Simulation summary

[r²SCAN with HSE06 band edges] K3ErSi3O10H2 in Pnma (remark: only lower bounds): p-type pinning energy E_pin(p) − E_VBM = 1.56 eV, E_C − E_F at the n-type dopability limit = 2.30 eV
[r²SCAN with HSE06 band edges] NbO(AsO4) in P4/n (remark: only lower bounds): p-type pinning energy E_pin(p) − E_VBM = 2.00 eV
[r²SCAN with HSE06 band edges] PtN2 in Pa-3: p-type pinning energy E_pin(p) − E_VBM = -1.42 eV, E_C − E_F at the n-type dopability limit = -0.14 eV
[r²SCAN+rVV10 with HSE06 band edges] Ge4SeS3 in P-1: p-type pinning energy E_pin(p) − E_VBM = -0.29 eV, E_C − E_F at the n-type dopability limit = 0.69 eV